Computed values

formula	space group	functional	result
At1 F1 K2	P4/nmm	r2SCAN+rVV10	conduction-band effective mass 0.35 m0
CuMnGaO4	P4122	r2SCAN+U	J_s 0.48 T
Hf2 Ir3 Rh3	Pmmm	r²SCAN	interband ε_2 averaged over 800–2500 nm 39
C1 Co2 Ta4	Fd-3m	r²SCAN	mean Bader effective charge Q_B of Ta 1.00 e; mean Bader effective charge Q_B of Co -0.94 e; mean Bader effective charge Q_B of C -2.10 e
Co1 Mg3 Sc4	P4/mmm	r²SCAN	shear modulus μ 34.5 GPa; modulus of elasticity in tension 86.2 GPa; Poisson's ratio σ 0.25; mass density 3.01 g/cc; bulk modulus under hydrostatic loading 56.5 GPa; A_U 1.7
CdF4	C2/m	HSE06	calculated smallest direct gap 5.26 eV; calculated band gap in the presence of spin-orbit coupling 5.17 eV
CeGaO3	Pnma	r2SCAN+U	mean Ce Bader volume 16.6 Å^3; mean Ga Bader volume 6.7 Å^3; mean O Bader volume 11.7 Å^3
Pr(HPO3)(H2PO2)·2H2O	P212121	r2SCAN+rVV10	shear modulus μ 14.0 GPa; modulus of elasticity in tension 34.6 GPa; Poisson's ratio σ 0.24; mass density 2.83 g/cc; bulk modulus under hydrostatic loading 19.8 GPa; A_U 3.2
Na2 Ra1 S4 Sn1	I-42m	r2SCAN+rVV10 shifted to the HSE06 gap	direct absorption edge (α = 1 μm⁻¹) 3.60 eV; calculated absorption edge offset above E_g 0.08 eV; direct absorption edge (α = 10 μm⁻¹) 4.12 eV; α_direct at λ = 589 nm 0.00 per μm; limiting efficiency of a 0.5-micrometre-thick solar cell based on the direct absorption spectrum 0.9 %
Ca4 Ir1	I41/amd	r²SCAN	bulk modulus B 30 GPa
Ba1 Fe1 N2	C2/c	r²SCAN	mean Ba Bader volume 24.5 Å^3; mean Fe Bader volume 9.4 Å^3; mean N Bader volume 15.7 Å^3
CsNaMgO2	C2/c	r2SCAN + SOC	SOC-induced valence-band spin splitting 0.00 meV; linear spin-splitting coefficient for holes 0.00 eV Å; magnitude of the conduction-band spin splitting 0.00 meV; CB spin-splitting coefficient α 0.00 eV Å
AgMn3Sn2S8	R3m	r²SCAN	Ag 4d orbital occupancy per atom 9.7; E_F-referenced center of mass of the occupied Ag 4d partial DOS -3.80 eV; Mn 3d orbital occupancy per atom 5.3; E_F-referenced center of mass of the occupied Mn 3d partial DOS -3.23 eV; Sn 5s orbital occupancy per atom 1.3; E_F-referenced center of mass of the occupied Sn 5s partial DOS -8.79 eV
Ni3 Sn1 Y4	Pmm2	r²SCAN	ε″ (interband, 3 eV) 9.6; ε″ (interband, 5 eV) 5.9
Bi3 Ca1 Pd1	Amm2	r2SCAN+rVV10	Ca-3d N(E_F) per eV per Ca atom 0.20; Pd-4d N(E_F) per eV per Pd atom 0.24; Bi-6s N(E_F) per eV per Bi atom 0.030; Bi-6p N(E_F) per eV per Bi atom 0.47
K4P4O12·2H2O	P-1	r²SCAN	conduction-band effective mass 0.55 m0